Simulation summary

| crystal | system | theory | remark | result |
|---|---|---|---|---|
| low-density a-InGaZnO4 (ρ = 5.53 g/cm³) | O atom (bonded to 2 In and 1 Ga at 1.84 to 2.15 Å), no defects, quench #6 | HSE06 on r²SCAN geometries | such values missed their lab check; a learned potential made the glass | ¹⁷O NMR quadrupolar coupling parameter C_Q 5.25 MHz |
| non-crystalline In–Ga–Zn oxide with [In]:[Ga]:[Zn] = 1:1:2 | O atom (neighbours Ga at 1.86 Å (which has 4 O), Zn at 2.04 Å (4 O), In at 2.13 Å (4 O), In at 2.46 Å (6 O); 2.4 Å from the defect) at an O vacancy holding one H (charge +1; as H on metal; the missing O was bonded to 1 In, 1 Ga and 2 Zn; nearest metals Zn at 2.0 Å, Zn at 2.0 Å, In at 2.2 Å, Ga at 2.5 Å and Zn at 3.4 Å) | LAK on r²SCAN geometries | such values missed their lab check; a learned potential made the glass | ¹⁷O NMR quadrupolar coupling parameter C_Q 3.99 MHz; electric-field-gradient (EFG) asymmetry η 0.12 |
| non-crystalline In–Ga–Zn oxide with [In]:[Ga]:[Zn] = 2:1:1 | O atom (bonded to 2 In and 1 Ga at 1.86 to 2.14 Å), no defects, quench #4 | HSE06 on r²SCAN geometries | such values missed their lab check; a learned potential made the glass | ¹⁷O NMR quadrupolar coupling parameter C_Q 5.83 MHz |
| a-In-Zn-O (cation ratio In:Zn = 1:3) | O atom (of a hydroxyl; neighbours Zn at 1.96 Å (which has 4 O), In at 2.13 Å (6 O); H at 0.966 Å; 0.97 Å from the defect) at interstitial H (charge -1; as a hydroxyl; nearest metals Zn at 2.4 Å, In at 2.5 Å, Zn at 2.6 Å, In at 2.6 Å and Zn at 2.8 Å) | LAK on r²SCAN geometries | such values missed their lab check; a learned potential made the glass; metals trap two of the electrons, and in HSE06 such forms are almost never as stable as charge +1; includes a lasting rearrangement of the glass | ¹⁷O NMR quadrupolar coupling parameter C_Q -6.72 MHz; electric-field-gradient (EFG) asymmetry η 0.69 |
| glassy In2O3 | O atom (bonded to 3 In at 2.09 to 2.13 Å), no defects, quench #2 | LAK on r²SCAN geometries | such values missed their lab check; a learned potential made the glass | ¹⁷O NMR quadrupolar coupling parameter C_Q 4.30 MHz |
| non-crystalline In–Ga–Zn oxide with [In]:[Ga]:[Zn] = 3:1:1 | O atom (bonded to 2 In and 1 Ga; to 4 In without the defect; 3.06 Å from the defect) at interstitial H (charge +1; as a hydroxyl; nearest metals In at 2.5 Å, In at 2.8 Å, In at 2.9 Å, In at 3.1 Å and In at 3.1 Å) | HSE06 on r²SCAN geometries | such values missed their lab check; a learned potential made the glass | ¹⁷O NMR quadrupolar coupling parameter C_Q -4.00 MHz |
| non-crystalline In–Ga–Zn oxide with [In]:[Ga]:[Zn] = 4:1:1 | O atom (bonded to 3 In; 2.54 Å from the defect) at an O vacancy holding one H (charge -1; as H on metal; the missing O was bonded to 2 In and 2 Ga; nearest metals Ga at 1.8 Å, Ga at 2.2 Å, In at 2.3 Å, In at 2.3 Å and Ga at 3.4 Å) | LAK on r²SCAN geometries | such values missed their lab check; a learned potential made the glass; the structure isn't a minimum in HSE06; it may ionize in a larger cell; metals trap two of the electrons, and in HSE06 such forms are almost never as stable as charge +1 | ¹⁷O NMR quadrupolar coupling parameter C_Q 4.41 MHz |
| amorphous In-Ga oxide (In:Ga = 1:5) | O atom (bonded to 3 Ga; 3.80 Å from the defect) at interstitial H (charge +1; as a hydroxyl; nearest metals Ga at 2.4 Å, Ga at 2.6 Å, In at 2.7 Å, Ga at 2.9 Å and Ga at 3.6 Å) | HSE06 on r²SCAN geometries | such values missed their lab check; a learned potential made the glass | ¹⁷O NMR quadrupolar coupling parameter C_Q 5.03 MHz |
| non-crystalline In–Ga–Zn oxide with [In]:[Ga]:[Zn] = 10:1:1 | O atom (of a hydroxyl; neighbours Zn at 2.13 Å (which has 5 O), In at 2.20 Å (6 O), In at 2.28 Å (5 O); H at 1.003 Å; 1.0 Å from the defect) at interstitial H (charge +1; as a hydroxyl; nearest metals Zn at 2.4 Å, In at 2.6 Å, Ga at 2.6 Å, In at 2.7 Å and In at 2.8 Å) | r2SCAN | such values missed their lab check; a learned potential made the glass | ¹⁷O NMR quadrupolar coupling parameter C_Q -3.69 MHz; electric-field-gradient (EFG) asymmetry η 0.66 |
| non-crystalline In–Ga–Zn oxide with [In]:[Ga]:[Zn] = 1:2:1 | O atom (bonded to 1 In, 1 Ga and 2 Zn at 1.88 to 2.35 Å), no defects, quench #3 | HSE06 on r²SCAN geometries | such values missed their lab check; a learned potential made the glass | ¹⁷O NMR quadrupolar coupling parameter C_Q 1.61 MHz |
| non-crystalline In–Ga–Zn oxide with [In]:[Ga]:[Zn] = 2:1:2 | O atom (bonded to 3 In; to 3 In and 1 Ga without the defect; 2.63 Å from the defect) at an O vacancy holding one H (charge -1; as H on metal; the missing O was bonded to 2 In and 2 Zn; nearest metals In at 2.2 Å, In at 2.2 Å, Zn at 2.5 Å, Zn at 2.9 Å and Zn at 3.0 Å) | LAK on r²SCAN geometries | such values missed their lab check; a learned potential made the glass; it may ionize in a larger cell; metals trap two of the electrons, and in HSE06 such forms are almost never as stable as charge +1; includes a lasting rearrangement of the glass; the sign means little, as η is near 1 | ¹⁷O NMR quadrupolar coupling parameter C_Q -2.94 MHz |